First-principles data

With r²SCAN, we obtain for a Cr dopant on a Zn site in stannite Cu₂ZnGeTe₄ (1/4 substitution) a unit-cell edge length a of 6.046 Å, a unit cell dimension c of 11.95 Å, an average distance from the dopant site to its 4 nearest neighbors of 2.696 Å and a change in average atomic volume of 0.337 %.